Simulation summary

1. C1 Hf2 N2 Zr1 in P3̄m1, neutral C_N center, 24 atoms per supercell, pure elements as reference: r2SCAN meta-GGA ΔE_f 1.48 eV
2. In1 N4 Sc1 Y2 in I4̄m2, neutral V_N center (next to 2 In, 1 Sc and 3 Y), 32 atoms per supercell, pure elements as reference: r2SCAN meta-GGA ΔE_f 2.69 eV
3. Al5 Ga1 P6 in P1, neutral Ga_Al center (site 3 of 5), 48 atoms per supercell, pure elements as reference: PBE+D4 (remark: doubtful: it includes the strain energy of another functional's geometry) ΔE_f 0.39 eV
4. zinc blende GeC, neutral Cᵢ center, 54-atom host supercell, C-rich regime: DFT (PBE) (remark: doubtful) ΔE_f 6.19 eV
5. Ti1 W2 in Cmmm, neutral V_W center (site 3 of 3), 36-atom host supercell, W-rich regime: PET-OMat-S (machine-learned potential) ΔE_f 3.06 eV
6. InGaAs2 in Pm, neutral Ga interstitial, 32-atom cell, from the pure elements: DFT-LDA (remark: doubtful: it includes the strain energy of another functional's geometry) ΔE_f 1.40 eV
7. Pt1 Te1 in R3̄m, neutral Oᵢ center, 28-atom host supercell, Pt-rich regime: MACE-MPA-0 (machine-learned potential) (remark: doubtful: it includes the strain energy of another functional's geometry) ΔE_f -0.16 eV
8. C3 Ge1 Si4 in P4̄3m, neutral C_Ge center, 32 atoms per supercell, pure elements as reference: PET-OMat-S (machine-learned potential) ΔE_f -2.80 eV
9. K2NaCl3 in P-3m1, neutral Na vacancy, under -1.2% of biaxial strain in the (0001) plane ({111} on the underlying cubic axes), 24-atom cell, from the pure elements: PBE+D3(BJ) (remark: doubtful: it includes the strain energy of another functional's geometry) ΔE_f 5.14 eV
10. ordered PbS₀.₈Se₀.₂ in C2/m, neutral V_Pb center (next to 5 S and 1 Se), 30 atoms per supercell, pure elements as reference: PET-OMat-S (machine-learned potential) ΔE_f 1.86 eV
11. Nb1 Te4 W1 in P6̄m2, neutral Hᵢ center, 24 atoms per supercell, pure elements as reference: MACE-MPA-0 (machine-learned potential) (remark: doubtful: it includes the strain energy of another functional's geometry) ΔE_f -0.51 eV
12. greenockite (CdS), neutral Sᵢ center, 36-atom host supercell, Cd-rich regime: r2SCAN meta-GGA ΔE_f 3.13 eV
13. Sb2SSeTe, neutral Se-on-Sb antisite (next to 3 S and 3 Se) in a sheet, 35-atom cell, from the pure elements: DFT (PBEsol) ΔE_f 1.38 eV
14. spinel Sn₃N₄, neutral V_Sn center (6-fold site), 28-atom host supercell, Sn-rich regime: MACE-MPA-0 (machine-learned potential) ΔE_f 6.38 eV
15. ordered TiSi₀.₅Ge₀.₅ in P2/m, neutral Ge_Ti center, 24-atom supercell, +1.5% in-plane biaxial strain, (001)-oriented in the ordered crystal's frame, pure-element reservoirs: DFT (PBEsol) ΔE_f 1.62 eV
16. Pt1 S4 Te4 Zr3 in Pm, neutral Pt_Zr center (site 1 of 3), 24 atoms per supercell, pure elements as reference: r2SCAN+D3(BJ) ΔE_f 3.67 eV
17. Y3ScIn2N6 in Pmmm, neutral N interstitial, 24-atom cell, from the pure elements: PET-OMat-S+D3(BJ) (machine-learned potential) ΔE_f 1.39 eV
18. ordered Ge₀.₂₅Si₀.₇₅ in R3̄m, neutral Si_Ge center, 32-atom host supercell, Si-rich regime: DFT (PBEsol) ΔE_f 2.48 eV
19. Fe4 Sb2 Zr3 in P31m, neutral V_Zr center, 27 atoms per supercell, pure elements as reference: SevenNet-0 (machine-learned potential) ΔE_f 2.06 eV
20. ordered Sn₀.₁₂₅Ge₀.₈₇₅ in P3m1, neutral V_Ge center (site 1 of 7), 32-atom host supercell, Sn-rich regime: DFT (PBEsol) ΔE_f 2.15 eV
21. Pt1 Se1 Te1 in P3m1, neutral V_Se center, 27 atoms per supercell, pure elements as reference: DFT (PBEsol) (remark: doubtful) ΔE_f 1.96 eV
22. Co8 Nb1 Ta2 Ti1 in P3m1, neutral V_Ta center (next to 12 Co, 3 Nb and 1 Ti), 36 atoms per supercell, pure elements as reference: r2SCAN meta-GGA (remark: doubtful: it includes the strain energy of another functional's geometry) ΔE_f 1.69 eV
23. Ir1 Pd1 Pt2 Si4 in Pm, neutral Ir_Pt center (next to 2 Pd, 2 Pt and 6 Si), 32 atoms per supercell, pure elements as reference: PET-OMat-S (machine-learned potential) ΔE_f -0.16 eV
24. TiNbSiGe in Cm, neutral H interstitial, 32-atom cell, from the pure elements: DFT (PBE) ΔE_f 0.77 eV